{"formula": "NiPtO4 (nickel platinum oxide)", "sg": "P-3m1, #164", "case": "uniaxial strain ε = -2% along [0001]", "xc": "TM", "calculated band gap Eg [eV]": 0.27}
{"formula": "CoSb3Se3S5", "sg": "Cm, #8", "xc": "r²SCAN+rVV10", "remark": "doubtful: the cells may differ in a second way, such as a distortion that only some of them made, so their differences needn't come from the stated change", "mass per unit volume [g cm⁻³]": 4.935, "lattice parameter a [angstrom]": 12.06, "cell length c [angstrom]": 8.692, "angle between the a and c axes of the conventional cell [deg]": 133.5}
{"formula": "wolframite-type GaTaO4", "xc": "PBEsol", "atomic volume [Å^3/atom]": 10.6}
{"formula": "La6Mn2InGaS14", "sg": "P3, #143", "case": "ferromagnetic (0001) sheets with alternating magnetization", "xc": "rMS-RPBEl", "remark": "doubtful: it includes the strain energy of another functional's geometry", "energy relative to the FM-initialized state [meV per Mn atom]": -91.11}
{"formula": "In3GaSe3S", "sg": "Cm, #8", "xc": "rev-vdW-DF2", "calculated lowest direct bandgap [eV]": 0.361}
{"formula": "Cd5BeS3Te3", "sg": "Cm, #8", "case": "-1.2% biaxial strain parallel to (001)", "xc": "r²SCANh", "calculated band gap Eg [eV]": 1.72}
{"formula": "Nb2S5 (niobium sulfide)", "sg": "Pnma, #62", "xc": "HSE06", "strong-absorption edge at α = 10 × 10⁴ cm⁻¹ [eV]": 2.122, "reflectivity at 589 nm [%]": 38.77, "index of refraction at 589 nm": 4.253, "k (589 nm)": 0.432, "index of refraction at 193 nm": 1.694, "k (193 nm)": 1.663}
{"formula": "MgTi2O4 (magnesium titanium oxide)", "sg": "Cmcm, #63", "case": "under biaxial strain of +3% in the (001) plane, other dimensions fixed", "xc": "PBEsol", "electronic density of states near the Fermi level (within about 0.4 eV) [states/eV per atom]": 0.463, "E_strain [meV atom⁻¹]": 24.42, "average in-plane stress (tensile positive) [GPa]": 13.03}